4H-SiC, point defect Cu_{Si}, 4H, Si(h) site, neutral charge state, 3 unpaired electrons, defect concentration 1×10²⁰ cm⁻³, directionally averaged / HSE06 (partly with r²SCAN force constants) + T-matrix and Boltzmann transport (remark: the same calculation in r2SCAN missed its lab check; leaves out scattering by the defect's spin or reorientation; from a small supercell, whose images affect the defect strongly) / κ_lat at room temperature with boundary scattering (L = 20 nm): 25.3 W m⁻¹ K⁻¹ / κ_lat at room temperature with boundary scattering (L = 100 nm): 53.2 W m⁻¹ K⁻¹ / κ_lat at room temperature with boundary scattering (L = 1000 nm): 94.0 W m⁻¹ K⁻¹
bare ruthenium(0001), reaction Ru(chd)(CO)3 → Ru(chd)(CO)2* + CO* (Ru(chd)(CO)3 = tricarbonyl(1,3-cyclohexadiene)ruthenium) at a full inhibitor layer of 3-hexyne (bound by hexyne → C6H9* + ½ H2; 3.2 per nm²), 10 Pa gas pressure, 1.57 nm² cell / transition-state theory on rev-vdW-DF2//r²SCAN+rVV10 (remark: not checked against measurements; a higher saddle may lie on the way; from a constrained structure, not a true saddle; with estimated vibrations) / Arrhenius activation energy of the reaction from the adsorbed state at 250 °C: 1.62 eV / log10 of the rate constant from the adsorbed state in s⁻¹ at 250 °C: -5.3 / decadic logarithm of the reverse reaction rate constant, k in s⁻¹, at 250 °C: -1.8 / lg of the reactive collision probability at the surface at 250 °C: -20.6
polar o-ZrO2 with 6.25% of the cations replaced by Ga and 1.56% of the O sites left vacant as compensation, (001) film, 0% biaxial strain, one Zr30Ga2O63 SQS / r²SCAN+rVV10 / calculated density: 5.975 g cm⁻³ / effective phonon frequency of the polar modes: 280 cm⁻¹
atomic H adsorbed on bare monoclinic HfO2(-111), coverage 0.76 per nm² / RPBE-D3//r²SCAN+rVV10 (remark: not checked against measurements) / adsorption energy (negative if bound): -1.15 eV / E_ads (vs. ½ H2): 1.13 eV
*CF3CCHC(CF3)O → *CF3CCHC(CF2)O + *F on theta-CuAl2(001) (Al-terminated) / harmonic transition-state theory on r²SCAN+rVV10//rev-vdW-DF2 (remark: the same calculation in rev-vdW-DF2 missed its lab check on barriers; the surface itself rearranges) / log10 k_fwd (s⁻¹) at 200 °C: 8.7 / log10 k_fwd (s⁻¹) at 300 °C: 9.5 / log10 k_fwd (s⁻¹) at 400 °C: 10.1
dangling bond on an N atom bonded to two Si, near Si3N4/polar-Al0.25Ga0.75N interfaces, 3.3 Å into the amorphous Si3N4 from interface 2, the N face, (000-1), of Al0.25Ga0.75N against Si3N4, total charge 0, reaction: N• + H2 → N-H + H / r²SCAN + harmonic transition-state theory (remark: one path at one site in one model; the released atom ends up bonded, not free; more than one step, with one saddle converged; the reactants have a lower arrangement; only H's modes are counted; no tunnelling; not checked against measurements) / H/D KIE for the forward step at 125 °C: 3.7 / H/D KIE for the forward step at 400 °C: 2.5
isolated neutral Li–Ir atom pair, b = 0 trajectory on the lowest electronic state found, as a function of relative translational energy / scalar-relativistic ωB97M-V (remark: not checked against measurements; lacks spin-orbit coupling, which matters here) / classical turning point at 1 eV: 1.564 Å / classical turning point at 3 eV: 1.426 Å / classical turning point at 10 eV: 1.197 Å / classical turning point at 30 eV: 0.971 Å / classical turning point at 100 eV: 0.736 Å
H-passivated GaN(0001), except at the reaction site, reaction NH2* + H* → NH3(g) (recombinative desorption) at two neighbouring top atoms (B-NH2 and Ga-H), θ_H = 0.75 ML, cell area 1.05 nm² / ωB97M-V//r²SCAN+rVV10 (remark: r2SCAN+rVV10 missed its lab check on barriers; the reference surface relaxed to a lower form) / energy barrier: 1.69 eV / reverse barrier from the adsorbed products: 0.70 eV / overall activation energy, largest rise from any state to a later one, with desorption included: 2.24 eV
gaseous FeI2(CO), name: carbonyldiiodoiron / CCSD(T)//ωB97X-D3(BJ) (remark: not checked against measurements; probably a little low, as the bonds to iodine come out too short) / vertical electron affinity EA_v: 2.03 eV / anion VDE: 3.24 eV
a single Ag adatom on W(110) / r²SCAN+rVV10 (remark: this method missed its lab check on barriers) / E_a for hopping along the fast-diffusion direction: 0.214 eV
amorphous oxide of Ga and Zn in the atomic ratio 5:1, O atom (bonded to 3 Ga; 2.95 Å from the defect) at an O vacancy holding one H (charge -1; as H on metal; the missing O was bonded to 3 Ga; nearest metals Ga at 1.5 Å, Ga at 1.7 Å, Ga at 2.1 Å, Ga at 3.2 Å and Ga at 3.4 Å) / HSE06 on r²SCAN geometries (remark: such values missed their lab check; a learned potential made the glass; metals trap two of the electrons, and in HSE06 such forms are almost never as stable as charge +1) / ¹⁷O quadrupolar coupling constant C_Q: 6.34 MHz
amorphous InGaZnO4 with 6.9 OH groups/nm², Ru atom (in a molecule with no bond to the surface; bonded to 10 C) of intact adsorbed Ru(EtCp)2, surface concentration Γ = 0.86 nm⁻² / PBEsol ΔSCF on r²SCAN+rVV10 geometries (remark: not checked against measurements; one small patch, and a learned potential made the glass; the surface is metastable, as it has a lower form; less sure for a transition metal in a compound) / core-level Ru 3d5/2 binding-energy shift (relative to Ru bonded to 10 C in gaseous Ru(EtCp)2): -0.38 eV
Hf–O bond cleavage in Hf(OH)2F-OHf(OH)3 (a cluster model of HfO2) by H2O2 in aqueous solution with the reagent's O–O bond left intact, microsolvated by 3 extra waters, 1 mol/L etchant, metal binds the entering ligand first / B3LYP-D4/C-PCM (remark: this method missed its lab check; the metal has fewer neighbors than in many solids, so may react far more easily than its film; the metal may hold too few waters; ωB97M-V's barriers on metals are below measured ones; forms with a further bridge, which can be much lower, were left out) / free energy rise between the two structures that determine the ωB97M-V barrier (25 °C): 43.5 kJ mol⁻¹
amorphous In-Ga-Zn-O (In:Ga:Zn = 1:3:2), O atom (bonded to 2 Ga and 1 Zn; 3.71 Å from the defect) at interstitial H (charge -1; as H on metal; nearest metals Zn at 1.6 Å, Ga at 1.8 Å, Zn at 2.8 Å, Zn at 2.9 Å and Ga at 2.9 Å) / LAK on r²SCAN geometries (remark: such values missed their lab check; a learned potential made the glass; usually not the lowest form at this charge) / ¹⁷O quadrupolar coupling constant C_Q: 5.53 MHz
O vacancy with added H and OH near the interface of amorphous SiO2 on amorphous InGaZnO4 (model 2), within non-crystalline SiO2, 5.7 Å from interface no. 1 / HISS (remark: one site in one model; shallow levels aren't counted; a lower structure may be missing) / equilibrium charge state over the entire bandgap of amorphous InGaZnO4: 0.00 e
reaction Al(N(CH3)2)2(Me-amd)* → Al(N(CH3)2)(Me-amd)* + N(CH3)2* on Al-terminated RuAl(100), Me-amd: N,N'-dimethylacetamidinate / harmonic transition-state theory on rev-vdW-DF2 (remark: this method missed its lab check on barriers) / log10 k_fwd (s⁻¹) at 200 °C: 3.8 / log10 k_fwd (s⁻¹) at 300 °C: 5.5 / log10 k_fwd (s⁻¹) at 400 °C: 6.8 / log10 of the reverse rate coefficient in s⁻¹ per surface site at 300 °C, for unit coverages of the reacting species: 8.2 / log10 of the reactive sticking coefficient at 300 °C: 0.0